Calculated properties

With r2SCAN+rVV10//rev-vdW-DF2, we obtain for the surface reaction Rh(CH2CHCH2)(CO)2_ads → Rh(CH2CHCH)(CO)2_ads + H_ads on Rh(111) with 2.0 × 10¹⁴ cm⁻² of preadsorbed CH2CHCH2 (periodic surface cell of 1.01 square nanometres) (remark: the same calculation in rev-vdW-DF2 missed its lab check on clean surfaces' barriers; the slab's lower magnetic state isn't used) a transition-state energy relative to the adsorbed reactant of 0.74 eV, an energy of the activated complex relative to the reactant in the gas phase of -2.98 eV and a ΔΔE_TS (covered − clean, each vs. gas phase) of 0.23 eV. Calculations on the surface reaction CH3CH(CH3)OH(ad) → CH3C(CH3)OH(ad) + H(ad) on ethylbenzene-modified Mo(110) (1.7 molecules nm⁻²) (1.75 nm² cell, PhEt: ethylbenzene) with r2SCAN+rVV10//rev-vdW-DF2 (remark: the same calculation in rev-vdW-DF2 missed its lab check on clean surfaces' barriers; the search may have missed a lower arrangement of the layer) yield a transition-state energy relative to the adsorbed reactant of 1.05 eV. With optB88-vdW//rev-vdW-DF2, we obtain for the surface reaction AlH(CH3)Cl_ads → AlHCl_ads + CH3_ads on NiAl(100), Al termination (remark: the same calculation in rev-vdW-DF2 missed its lab check) a transition-state energy relative to the adsorbed reactant of 0.51 eV and an energy of the activated complex relative to the reactant in the gas phase of -2.05 eV. Calculations on the surface reaction CH3C(CH2)NC(CH2)NCH(CH2)CH2_ads → CH2CH(CH2)NC(CH2)NC(CH2)CH2_ads + H_ads on NiSi(010) terminated by both Ni and Si atoms (axis convention b < a < c) with rev-vdW-DF2 (remark: this method missed its lab check) yield a transition-state energy relative to the adsorbed reactant of 0.68 eV. With RPBE//rev-vdW-DF2, we obtain for the surface reaction CH3OH(ads) → CH3O(ads) + H(ads) on Ru(10-15) precovered with 1.8 ethylcyclopentadienyl groups per nm² (periodic surface cell of 1.69 square nanometres) a transition-state energy relative to the adsorbed reactant of 0.42 eV and an ETS − E(separately adsorbed products) of 1.38 eV. With r2SCAN+rVV10//rev-vdW-DF2, we obtain for the reaction SiH3Cl* → SiH3* + Cl* on Si-terminated CoSi2(111) precovered with 1.3 iPr-amd per nm² (1.49 nm² cell, iPr-amd: N,N'-diisopropylacetamidinate) (remark: the same calculation in rev-vdW-DF2 missed its lab check on clean surfaces' barriers) a transition-state energy relative to the adsorbed reactant of 0.80 eV, an ETS − E(separately adsorbed products) of 1.73 eV and an energy of the activated complex relative to the reactant in the gas phase of 0.40 eV. With r2SCAN+rVV10//rev-vdW-DF2, we obtain for the reaction Al(EtCp)(CH3)* → Al(CH3)* + (EtCp)* on Al/Ru-terminated RuAl(110) (remark: the same calculation in rev-vdW-DF2 missed its lab check; an adsorbate's ring lies on the surface, and has nearly left its metal; the slab's lower magnetic state isn't used) a transition-state energy relative to the adsorbed reactant of 0.08 eV. Calculations on the reaction Si(CH3)(N(C(CH3)(NCH3))(CH3))* → SiN(C(CH3)(NCH3))(CH3)* + CH3* on Ni(111) with RPBE//rev-vdW-DF2 yield a transition-state energy relative to the adsorbed reactant of 0.96 eV. Calculations on the reaction Ti(C6H6)2* → Ti(cyclo[CCHCHCHCHCH])(C6H6)* + H* on Si-terminated C54-TiSi2(111) precovered with 8.8 Si per nm² (periodic surface cell of 1.82 square nanometres) with RPBE//rev-vdW-DF2 (remark: the search may have missed a lower arrangement of the layer) yield a transition-state energy relative to the adsorbed reactant of 1.29 eV, an energy of the activated complex relative to the reactant in the gas phase of 0.76 eV and a ΔΔE_TS (covered − clean, each vs. gas phase) of -0.23 eV. With RPBE//rev-vdW-DF2, we obtain for decomposition of adsorbed CHC(C)O to adsorbed CCO and adsorbed CH on the Ir(100) surface a transition-state energy relative to the adsorbed reactant of 0.79 eV. Calculations on splitting of surface-bound PtO(acac) into PtO* and acac* at Pt(111) (acac: acetylacetonate) with RPBE//rev-vdW-DF2 yield a transition-state energy relative to the adsorbed reactant of 0.97 eV. With RPBE//rev-vdW-DF2, we obtain for CH3Br(ads) → CH3(ads) + Br(ads) on tetragonal MoSi2(110) (Mo/Si termination) a transition-state energy relative to the adsorbed reactant of 0.95 eV and an energy of the activated complex relative to the reactant in the gas phase of 0.75 eV. With rev-vdW-DF2, we obtain for cleavage of fluorine from surface-bound PF2, with PF and F both staying adsorbed, on Mo5Si3(110) terminated by silicon (remark: this method missed its lab check) a transition-state energy relative to the adsorbed reactant of 0.81 eV. Calculations on CH3NC(CH3)NCH2* → CH3NC(CH3)N* + CH2* on the Sc/Si-terminated ScSi(010) surface (lattice parameters c < a < b) with rev-vdW-DF2 (remark: this method missed its lab check) yield a transition-state energy relative to the adsorbed reactant of 1.30 eV and an energy of the activated complex relative to the reactant in the gas phase of -2.01 eV. Calculations on AlI3* → AlI2* + I* on Al/Cu-terminated η2-CuAl(001) (axes b < c < a) with r2SCAN+rVV10//rev-vdW-DF2 (remark: the same calculation in rev-vdW-DF2 missed its lab check) yield a transition-state energy relative to the adsorbed reactant of 0.35 eV and an energy of the activated complex relative to the reactant in the gas phase of -2.26 eV. Calculations on CH2OH* dissociation to CHOH* + H* on the HfN(100) surface exposing both Hf and N with rev-vdW-DF2 (remark: this method missed its lab check) yield a transition-state energy relative to the adsorbed reactant of 1.60 eV.